Simulation summary

Calculations on the (010) surface of C5Hf2NbTi2 in Imm2 (4.5 Å thick film) with r2SCAN meta-GGA (remark: doubtful) yield a DOS near EF (about ±0.2 eV) of 0.300 states/eV per atom.

With DFT-LDA, we obtain for a sheet of 1T-TiTe2 in P-3m1 (1 layer) a DOS near EF (about ±0.2 eV) of 0.493 states/eV per atom.

With PBE+D3(BJ), we obtain for a free-standing 2D crystal of P2Sb in P21/m (1 ML) a DOS near EF (about ±0.2 eV) of 0.306 states/eV per atom.

With DFT (PBE), we obtain for the (001) surface of GeNi2Si in P21 (9.4 Å thick film) a DOS near EF (about ±0.2 eV) of 0.327 states/eV per atom.

Calculations on the (001) surface of Au2Pd in I4/mmm (5.9 Å thick film) with DFT-LDA (remark: doubtful) yield a DOS near EF (about ±0.2 eV) of 0.431 states/eV per atom.

With vdW-DF, we obtain for B2 CoFe a DOS near EF (about ±0.2 eV) of 0.698 states/eV per atom, a mean carrier speed at the Fermi energy of 3.918 10⁵ m/s, a spin polarisation in the vicinity of the Fermi level of -56.50 % and a maximum atom-resolved spin moment of 2.840 Bohr magnetons. In experiments on it, the ordered moment is 3 μB (CuZn type, for Fe, ordered state).

Calculations on the (100) surface of O4TiV in Cmmm (6.4 Å thick film) with DFT (PBE) (remark: doubtful) yield a DOS near EF (about ±0.2 eV) of 0.181 states/eV per atom and a spin polarisation in the vicinity of the Fermi level of 98.74 %.

Calculations on the (110) surface of Sn in Fm-3m (8.5 Å thick film) with DFT-LDA yield a DOS near EF (about ±0.2 eV) of 0.606 states/eV per atom.

Calculations on the (111) surface of bcc Fe (8.9 Å thick film) with WC yield a DOS near EF (about ±0.2 eV) of 1.267 states/eV per atom, a spin polarisation in the vicinity of the Fermi level of 15.85 % and a maximum atom-resolved spin moment of 2.630 Bohr magnetons.

With r2SCAN meta-GGA, we obtain for the (100) surface of SnSb in I-4m2 (8.9 Å film) (remark: doubtful) a DOS near EF (about ±0.2 eV) of 0.377 states/eV per atom.

Calculations on the (110) surface of Al5Ni4Pt in P4/mmm (4.1 Å thick film) with r2SCAN meta-GGA yield a DOS near EF (about ±0.2 eV) of 0.685 states/eV per atom.

Calculations on IrNi2Cu in Pmmm with WC yield a DOS near EF (about ±0.2 eV) of 1.463 states/eV per atom, a mean carrier speed at the Fermi energy of 1.989 10⁵ m/s, a spin polarisation in the vicinity of the Fermi level of -5.18 % and a maximum atom-resolved spin moment of 0.174 Bohr magnetons.

With DFT (PBEsol), we obtain for the (001) surface of orthorhombic Co2P (9.8 Å thick film) a DOS near EF (about ±0.2 eV) of 1.242 states/eV per atom.

Calculations on the (001) surface of FeB-type HfSi (10.4 Å thick film) with DFT (PBEsol) yield a DOS near EF (about ±0.2 eV) of 0.626 states/eV per atom.

With DFT (PBEsol), we obtain for the (001) surface of HfN3Zr2 in I4/mmm (13.6 Å thick film) a DOS near EF (about ±0.2 eV) of 0.320 states/eV per atom.

With r2SCAN meta-GGA, we obtain for the (10-11) surface of α-Zr in P63/mmc (14.8 Å thick film) a DOS near EF (about ±0.2 eV) of 1.209 states/eV per atom.

Calculations on the (111) surface of Ag in Fm-3m (14.4 Å film) with AM05 yield a DOS near EF (about ±0.2 eV) of 0.315 states/eV per atom.

Calculations on a (101)-oriented slab of PdZn (approximately 9 Å thick, with Hg on the outermost Zn sites) with DFT (PBE) yield a DOS near EF (about ±0.2 eV) of 0.290 states/eV per atom.

With DFT-LDA, we obtain for a (100)-oriented slab of Si2TaTi (around 10 Å in thickness, indices relative to the ordered structure's axes, outermost Ti exchanged for Nb) a DOS near EF (about ±0.2 eV) of 0.661 states/eV per atom.

Calculations on the (100) surface of Au3CuSn4 in C2/m (11.0 Å thick film) with PW91 yield a DOS near EF (about ±0.2 eV) of 0.515 states/eV per atom.

Calculations on N2TiZr in P-6m2 with DFT (PBE) yield a DOS near EF (about ±0.2 eV) of 0.269 states/eV per atom.

With DFT (PBEsol), we obtain for the (100) surface of TiAl3-type Ga3Ta (3.8 Å thick film) a DOS near EF (about ±0.2 eV) of 0.906 states/eV per atom.

With DFT (PBEsol), we obtain for Cr in Im-3m a DOS near EF (about ±0.2 eV) of 0.688 states/eV per atom and a mean carrier speed at the Fermi energy of 5.404 10⁵ m/s.

With r2SCAN+D3(BJ), we obtain for Hf2N4TiZr in C2/m a DOS near EF (about ±0.2 eV) of 0.361 states/eV per atom.

With DFT (PBEsol), we obtain for the (110) surface of GeSiTi in F222 (6.3 Å thick film) a DOS near EF (about ±0.2 eV) of 0.510 states/eV per atom.

With DFT (PBE), we obtain for the (10-11) surface of As3Sn4 in R-3m (7.2 Å thick film) a DOS near EF (about ±0.2 eV) of 0.296 states/eV per atom.

With DFT (PBE), we obtain for a (111)-oriented slab of Mg3Sc (approximately 8 Å thick, with Pt on the outermost Mg sites) a DOS near EF (about ±0.2 eV) of 0.817 states/eV per atom.

With DFT (PBE), we obtain for the (10-10) surface of CoSiTi in P-62m (15.6 Å thick film) a DOS near EF (about ±0.2 eV) of 0.926 states/eV per atom.

With r2SCAN meta-GGA, we obtain for the (010) surface of O4TiW in Cmmm (3.4 Å thick film) a DOS near EF (about ±0.2 eV) of 0.635 states/eV per atom.

Calculations on NbTa in Pm-3m with RPBE yield a DOS near EF (about ±0.2 eV) of 1.442 states/eV per atom and a mean carrier speed at the Fermi energy of 5.466 10⁵ m/s.

With DFT (PBE), we obtain for the (100) surface of B2CoMn in Pmn21 (7.6 Å thick film) a DOS near EF (about ±0.2 eV) of 0.482 states/eV per atom, a spin polarisation in the vicinity of the Fermi level of -51.70 % and a maximum atom-resolved spin moment of 2.676 Bohr magnetons.

With r2SCAN meta-GGA, we obtain for the (100) surface of Mo3W in C2/m (13.3 Å thick film) (remark: doubtful) a DOS near EF (about ±0.2 eV) of 0.678 states/eV per atom.